Computed values

3C-SiC in #216, B(C) center, 3C polytype, charge 0, spin 1/2, about C1 symmetry, nucleus: Si with 3 C at 1.87 to 1.88 Å and 1 B at 2.02 Å, 2.02 Å from the atom with the most spin by DD-PBE0 on HSE06 geometries → net spin on the atom (in its Voronoi cell) 0.119 electrons
tetragonal (P42/nmc) ZrO2 with Y on 3.12% of the cation sites and Nb on 3.12% of the cation sites, stress-free, one quasi-random Zr30YNbO64 cell by DFT-LDA (remark: not checked against measurements) → mean optical permittivity 5.60
MoSe2(bottom)/MoSe2(middle)/WSe2(top) trilayer in AbA CaC AcA registry, site order bottom to top, uppercase = anion, coherently strained layers by HSE06 on r²SCAN+rVV10 geometries (remark: not checked against measurements) → share of the conduction band minimum on layer 2 from the bottom 100 %, share of the conduction band minimum on layer 3 from the bottom 0.00 %
F-transfer step from adsorbed PF2O to the Mo(110) surface, PF2O* → PFO* + F* by optB88-vdW//rev-vdW-DF2 (remark: the same calculation in rev-vdW-DF2 missed its lab check) → activation barrier from the adsorbed reactant 0.44 eV
CCHCCHCHCC* → CHCCHCHCC* + C* on Ru(10-11) by r²SCAN+rVV10//rev-vdW-DF2 (remark: not checked against measurements) → reaction energy (each species adsorbed separately) -0.74 eV
low-density amorphous InGaZnO4 (4.75 g/cm³), O atom (bonded to 1 In and 2 Zn; 3.29 Å from the defect) at interstitial H (charge -1; as a hydroxyl; nearest metals Zn at 2.6 Å, Zn at 2.6 Å, In at 2.7 Å, Ga at 2.8 Å and Ga at 3.1 Å) by r2SCAN meta-GGA (remark: such values missed their lab check; a learned potential made the glass; metals trap two of the electrons, and in HSE06 such forms are almost never as stable as charge +1) → quadrupole coupling C_Q of ¹⁷O 5.29 MHz, field-gradient asymmetry η 0.59
amorphous Al2O3 (bare surface), etch step HCl(g) → Cl (on 1 Al) + H (on 1 O) (HCl splitting its H-Cl bond, starting over Al and O), supercell cross-section 1.11 nm² by HSE06-D3(BJ)//r²SCAN+rVV10 (remark: one patch of a glass that a learned potential made) → computed gap of the thin slab with its surface states (before the step) 5.36 eV, highest occupied level of the slab (before the step, relative to vacuum) -8.05 eV, lowest unoccupied level of the slab (before the step, relative to vacuum) -2.69 eV, computed gap of the thin slab with its surface states (with the products adsorbed) 5.39 eV
wurtzite ZnO with 50% Mg on the cation sublattice, (0001) film, +3% epitaxial strain, one Zn24Mg24O48 SQS supercell by GGA-PBEsol (remark: not checked against measurements) → lattice constant a 3.352 Å, lattice constant c 4.932 Å
Si, substitutional vanadium, defect charge -1, spin moment 2 μB, phonon-electron scattering not included by r²SCAN + T-matrix and Boltzmann transport (remark: this method missed its lab check on dopants that give free carriers; leaves out scattering by the defect's spin or reorientation) → lattice thermal conductivity at 300 K (1e17 defects/cm³) 164 W/(m K), lattice thermal conductivity at 300 K (1e18 defects/cm³) 161 W/(m K), lattice thermal conductivity at 300 K (1e19 defects/cm³) 139 W/(m K), lattice thermal conductivity at 300 K (1e20 defects/cm³) 85.2 W/(m K), lattice thermal conductivity at 300 K (1e21 defects/cm³) 33.6 W/(m K)
monoclinic ZrO2 in #14, N(O)–N(O) center, charge +4, at a 3-fold site of O, C1 symmetry, local vibrational mode: the only one, mainly a stretch of N-N by HSE06 at r²SCAN's lattice (remark: its lab check passed, but had no case like this) → harmonic wavenumber 2409 cm-1
peroxide defect formed by hole self-trapping (charge state +2) in a-Ga2O3 by HSE06 hybrid DFT (remark: a learned potential made the glass; not checked against measurements, and a related check on crystals missed) → standard deviation over sites at the top of the valence band of the transition level (+2/0) 0.21 eV, standard deviation over sites at the top of the valence band of the transition level above valence band (+2/0) 0.14 eV
amorphous indium gallium oxide with an atomic In:Ga ratio of 1:5, Ga atom (neighbours O at 1.83, 1.85 and 1.87 Å; nearest metal Ga at 2.71 Å; 1.9 Å from the defect) with the most spin in its sphere at an O vacancy (charge +1; the missing O was bonded to 3 Ga; nearest metals Ga at 1.5 Å, Ga at 1.9 Å, Ga at 2.1 Å, Ga at 3.2 Å and Ga at 3.5 Å) by LAK on r²SCAN geometries (remark: a learned potential made the glass; this form is never the stable one in HSE06) → net s spin on the atom (in its PAW sphere) 0.118 electrons, net p spin on the atom (in its PAW sphere) 0.130 electrons, net d spin on the atom (in its PAW sphere) 0.002 electrons